Simulation summary

| Compound | Space group | Case | Method | Remark | Result |
|---|---|---|---|---|---|
| C | Fd-3m | Mg on C's site, charge 0, spin 1, about C3v symmetry, nucleus: Mg with 12 C at 1.83 to 2.56 Å, part of the defect, 1.86 Å from the atom with the most spin | HSE06 | - | C$_{Q}$(²⁵Mg) -30.1 MHz; η 0.00; integrated spin magnetization in the atom's Voronoi volume 0.126 electrons; s contribution to the site's PAW-sphere spin magnetisation -0.009 electrons; p contribution to the site's PAW-sphere spin magnetisation 0.079 electrons; integrated d spin density inside the atomic PAW sphere 0.038 electrons |
| β-trisilicon tetranitride | - | Mg$_{\mathrm{Si}}$ center, charge 0, spin 1, about Cs symmetry, nucleus: Mg with 4 N at 1.91 to 2.02 Å, part of the defect, 1.98 Å from the atom with the most spin | r2SCAN on HSE06 geometries | the sign means little, as η is near 1 | C$_{Q}$(²⁵Mg) -10.0 MHz |
| B1 magnesium monoxide | - | C$_{\mathrm{O}}$ center, charge +2, spin 1, about C2v symmetry, nucleus: Mg with 5 O at 1.90 to 2.16 Å and 1 C at 2.10 Å, 2.1 Å from the atom with the most spin, mean of 2 alike | DD-PBE0 on HSE06 geometries | this charge is never the stable one | C$_{Q}$(²⁵Mg) 9.19 MHz; integrated spin magnetization in the atom's Voronoi volume 0.041 electrons |
| quartz (silicon(IV) oxide) | P3$_{2}$21 | nearest-neighbor Mg$_{\mathrm{Si}}$–N$_{\mathrm{O}}$ pair, charge +2, spin 1/2, about C1 symmetry, nucleus: Mg with 4 O at 1.82 to 2.14 Å, part of the defect, 2.88 Å from the atom with the most spin | DD-PBE0 on HSE06 geometries | the sign means little, as η is near 1 | C$_{Q}$(²⁵Mg) 17.1 MHz |